Simulation summary

crystal & space group & case & functional & remark & result \\
\hline
rocksalt MnN & Fm3̄m, No. 225 & - & r²SCAN & - & V/N 9.2 A^3/atom \\
Zr₄MoGe₃(211) surface & I4/mcm, No. 140 & - & r²SCAN & - & WF 3.26 eV \\
Ni₂₄Zn₈N₇ & Pm3̄m, No. 221 & - & r²SCAN & - & ΔEf -0.16 eV atom⁻¹ \\
Tl₂Ga₂Se₃S & Aea2, No. 41 & - & an optimally tuned hybrid (PBE-based) & - & tuned amount of Fock exchange in the short range 28.0 %; ⟨r²⟩ − ⟨r⟩² of the Wannier function used for tuning 3.31 Å² \\
Cu₂BeSiTe₄ & I4̄2m, No. 121 & - & HSE06 & - & calculated Eg^dir 1.10 eV; calculated electronic band gap Eg with SOC included 0.65 eV; density 5.56 g/cm^3; ΔE vs. competing phases 32 meV/atom \\
K₃Li₂Ag₄Sb₃S₁₂ & I4̄, No. 82 & - & r2SCAN+rVV10 & - & V/N 24.2 A^3/atom \\
V₃Ni₂Si & Fd3̄m, No. 227 & - & r²SCAN & - & magnetic moment 0.84 μB per atom \\
Ba4Al6O12(O2) & I-42m & - & HSE06 & - & calculated E_gap 3.95 eV \\
RbGaH3 & P21/c & - & r2SCANh & - & magnetic moment 0.00 μB per atom \\
ZnGa5ZrN7 & P21 & (203) surface & r²SCAN & - & E_surf 1.76 J m⁻² \\
NdPtSb & F-43m & - & r²SCAN & - & V/N 25.4 A^3/atom \\
MgMn₃Au₂Te₁₂(010) surface & P2₁, No. 4 & slab: large & RPBE & - & RPBE ΔE_ads(*H) 0.62 eV; CO adsorption energy (RPBE) -0.52 eV; ΔE_H* − ΔE_CO* from RPBE 1.13 eV \\
Rb₃SnBr₆ & R3̄, No. 148 & - & r2SCAN+rVV10 & - & magnetic moment 0.00 μB per atom \\
Pd₅Pb & R3̄m, No. 166 & - & r²SCAN & - & calculated E_gap 0.00 eV \\
CsBa₂LaGe₄ & Pmmn, No. 59 & - & r²SCAN & - & V/N 32.9 A^3/atom \\
ScHf6TiN10 & C2/m & - & r²SCAN & - & magnetic moment 0.00 μB per atom \\
Al4GeSe3 & P-3m1 & (0001) surface & r²SCAN & - & WF 5.16 eV \\
VSb₂I₂ & P3̄m1, No. 164 & - & r2SCAN+rVV10 & - & ΔEf -0.48 eV atom⁻¹ \\
Pt₄Cu₃Au₁₂ & R3, No. 146 & slab: large & RPBE & +0.43 eV on another face & RPBE adsorption energy of H relative to that of S 0.89 eV \\
Cu9Au2Ge & P4/mmm & - & r²SCAN & - & γ (most stable face and termination) 1.17 J m⁻²; Φ (lowest-energy face, lowest-energy termination) 4.74 eV \\
BaSn(BO3)2 & R-3 & - & r²SCAN & - & calculated E_gap 4.57 eV \\
NbAu₂ & P6/mmm, No. 191 & - & BEEF-vdW & - & density 15.05 g/cm^3; ΔE vs. competing phases 25 meV/atom; density of states at the Fermi level 0.31 per eV per atom \\
NaTl₂NbO₄ & Pmn2₁, No. 31 & - & HSE06 & - & ΔEf -1.81 eV atom⁻¹ \\
Mg₃Nb₄O₁₂F₂ & C2/c, No. 15 & - & r²SCAN & - & density 4.67 g/cm^3; ΔE vs. competing phases 8 meV/atom; cohesive energy (E_coh) 6.28 eV atom⁻¹ \\
CoNiBeAl & F4̄3m, No. 216 & - & r²SCAN & - & bulk modulus K 174 GPa \\
Cu₄TiS₄ & I4̄2m, No. 121 & - & r2SCAN+rVV10 & - & bulk modulus K 89 GPa \\
RbNbO₃ & P4mm, No. 99 & - & HSE06 & - & calculated Eg^dir 4.14 eV; calculated electronic band gap Eg with SOC included 3.10 eV; density 4.55 g/cm^3; ΔE vs. competing phases 29 meV/atom \\
NiSb2 & Pnnm & (101) surface & PET-MAD, on structures that it relaxed and DFT didn't & on (101), nearest to Ni & Ea(H₂(g) dissociative adsorption, MLIP//MLIP) 0.49 eV; ETS for H₂ dissociation (relaxed and evaluated with an ML potential) 0.49 eV; co-adsorption energy of neighbouring H₂ fragments from a machine-learning interatomic potential at its own optimised geometries 0.48 eV \\
BiScSe & P4/nmm, No. 129 & - & r2SCAN+rVV10 & - & V/N 25.2 A^3/atom \\
Ag₈Hg₃Sn₄TcTe₈Se₈ & C2, No. 5 & - & r2SCAN+rVV10 & - & ΔEf -0.14 eV atom⁻¹ \\
KSr₇Ir₄Ta₄O₂₄ & P1, No. 1 & - & r²SCAN & - & ΔEf -2.61 eV atom⁻¹ \\
Mo₃Co₂Si₃ & P6₃/mcm, No. 193 & - & r²SCAN & - & magnetic moment 0.23 μB per atom \\